Calculations on N_O point defect close to the interface of amorphous Al₂O₃ on amorphous InGaZn₄O₇ (0.3 Å into the a-Al₂O₃ from interface 1) with DFT (r2SCAN) (remark: one site in one model; shallow levels aren't counted; includes a wider rearrangement of the stack; a charge that is stable in HSE06 wasn't tried in r2SCAN) yield an equilibrium trap charge state with EF at Ev of a-InGaZn₄O₇ of 1 e and a stable charge state at the CBM of amorphous InGaZn₄O₇ of -1 e.
Calculations on the recoil ejection of S from the surface of initially clean Mo(110) surface with S at a coverage of 4.8 × 10¹⁴ cm⁻² (outermost surface S, 3-fold coordinated to Mo, kicked straight out along the normal, lateral cell area 0.84 nm², 0 K) with r²SCAN molecular dynamics (remark: not checked against measurements) yield an estimated asymptotic outward kinetic energy of S for an initial recoil energy of 6.297 eV of 0.17 eV and an estimated asymptotic outward kinetic energy of S for an initial recoil energy of 8.494 eV of 2.48 eV.
Calculations on the reaction chd* → cyclo[CH2CHCHCHCHCH]* + H* on Ir(111) precovered with 1.9 (Cp) per nm² (1.61 nm² cell, chd: 1,3-cyclohexadiene) with r²SCAN+rVV10//rev-vdW-DF2 (remark: the same calculation in rev-vdW-DF2 missed its lab check on clean surfaces' barriers; the layer has a lower arrangement that the search missed; the clean surface's cell may differ in width) yield a difference in gas-referenced transition-state energy between the covered and clean surfaces (covered − clean) of 0.57 eV.
Calculations on the reaction Al(CH3)3Cl* + Rh(CO)2* → Al(CH3)2Cl* + Rh(CH3)(CO)2* on Rh(100) with harmonic transition-state theory on r²SCAN+rVV10//rev-vdW-DF2 (remark: the same calculation in rev-vdW-DF2 missed its lab check on barriers; the path may rise further; only an estimate, as no saddle converged; further bonds break past the saddle) yield a log10 of the reverse rate constant in s⁻¹ at 300 °C, per site at unit coverages of -1.8.
Calculations on the P(In)-N(P) associate in indium(III) phosphide (InP) (charge 0, atom: N with 3 In at 2.12 Å, part of the defect) with DFT (r2SCAN) yield a N Bader charge q (ground state) of -1.23 e.
Calculations on the reaction Ga* + Cl* + CH3COOH(g) → Ga(CH3COO)* + HCl(g) at a top Ga atom (originally bonded to 3 N and 2 Cl) on GaN(0001) with Cl at three quarters of a monolayer relative to the top Ga layer (surface area of 1.05 nm² per cell) with RPBE//r²SCAN+rVV10 (remark: not checked against measurements; the polar slab has an unscreened field) yield a ligand-uptake reaction energy of -0.12 eV.
Calculations on SiH3N(CH3)2 adsorbed on Si-terminated Mo3Si(110) precovered with 8.9 Si per nm² (1.35 nm² cell) with rev-vdW-DF2 yield a shortest adsorbate-to-substrate N–Si bond distance of 1.97 Å, a longest intra-adsorbate C-N bond length of 1.50 Å, a d(N–Si) in the adsorbate of 1.86 Å and a longest intra-adsorbate Si-H bond length of 1.49 Å.
With G0W0@ωB97X-D3(BJ)//ωB97X-D3(BJ), we obtain for gaseous GeMe3(NEtMe) (name: (ethylmethylamino)trimethylgermane) a binding energy of occupied level 1 counted down from the HOMO, degenerate levels counted once of 8.0 eV, a binding energy of occupied level 2 counted down from the HOMO, degenerate levels counted once of 10.6 eV, a binding energy of occupied level 3 counted down from the HOMO, degenerate levels counted once of 11.1 eV, a binding energy of occupied level 4 counted down from the HOMO, degenerate levels counted once of 12.3 eV, a binding energy of occupied level 5 counted down from the HOMO, degenerate levels counted once of 12.9 eV and a binding energy of occupied level 6 counted down from the HOMO, degenerate levels counted once of 13.7 eV.
Calculations on lithium diffusing interstitially in nickel disilicide (NiSi₂) (#225) with DFT (r2SCAN) (remark: not checked against measurements) yield an activation energy for migration in three dimensions of 2.43 eV and a solution energy at the highest saddle point, relative to bulk Li of 3.17 eV.
With PBEsol ΔSCF on r²SCAN+rVV10 geometries, we obtain for a surface O atom (bonded to H and Al, and to Si of the adsorbate; donating an H bond to O; level with the adsorbate-free surface's top heavy atom; one of 2 alike) beside intact adsorbed SiCl4 on (OH + H)/AlN(101̄0) (one Al-OH bond per top Al, one N-H bond per top N) (surface coverage 1.08 nm⁻²) (remark: its lab check passed, but had no case like this; the surface is metastable, as it has a lower form; at best metastable, as a reacted form is lower) an O 1s BE (vs. E_vac of the adsorbate-free surface, one-point calibration to experiment) of 537.54 eV.
With LAK on r²SCAN geometries, we obtain for an O atom (neighbours Zn at 1.89 Å (which has 4 O), Ga at 1.90 Å (5 O), Ga at 1.99 Å (3 O); 3.13 Å from the defect) at an O vacancy holding one H (charge -1; as H on metal; the missing O was bonded to 2 Ga and 1 Zn; nearest metals Ga at 1.5 Å, Ga at 1.6 Å, Zn at 2.0 Å, Ga at 3.5 Å and Zn at 3.5 Å) in non-crystalline In–Ga–Zn oxide with [In]:[Ga]:[Zn] = 1:3:2 (remark: such values missed their lab check; a learned potential made the glass; metals trap two of the electrons, and in HSE06 such forms are almost never as stable as charge +1) a C_Q(¹⁷O) of 4.28 MHz and a quadrupolar asymmetry of 0.64.
Calculations on Ce(Mg) in normal spinel magnesium aluminum oxide (Δμi = 0 for all elements, relative to the elemental phases) with rev-vdW-DF2 with HSE06 band edges (remark: not checked against measurements) yield a formation energy (EF = Eg/2) of 1.44 eV and an equilibrium charge state for a mid-gap Fermi level of 1 e.